Calculated properties

[DFT (r2SCAN)] Mn3Nb2Sc (space group P4/mmm), at 2 GPa (remark: doubtful: the run may have ended in a false, metastable or unconverged electronic or spin state): density of electronic states g(E) within roughly 0.2 eV on either side of the Fermi level = 0.672 states/eV per atom, spin polarisation near the Fermi level = -66.09 %, largest on-site spin moment = 2.683 μ_B
[r²SCAN+D3(BJ)] La5C (space group R-3m): density of electronic states g(E) within roughly 0.2 eV on either side of the Fermi level = 0.986 states/eV per atom